Computed values

r2SCAN+rVV10 predicts that WC-type vanadium mononitride (space group #187) (partner: Zn(0001)) has a work of adhesion to Zn(0001) (r2SCAN+rVV10) of 2.08 J/m^2, a r2SCAN+rVV10 wetting ratio with Zn(0001) of 1.75 and a r2SCAN+rVV10 interfacial energy with Zn(0001) of 2.50 J/m^2.
r2SCAN+rVV10 gives ordered Ta0.5Nb0.5N (space group #187) (partner: Zn(0001), face: (0 0 1)) a work of adhesion to Zn(0001) (r2SCAN+rVV10) of 3.48 J/m^2.